Calculated properties

- tetragonal Al2PN (P4/mmm): r²SCAN (remark: doubtful: the cell and its end members may not have kept one structure) energy of mixing from AlN and AlP in the Fm-3m structure 647.6 meV/atom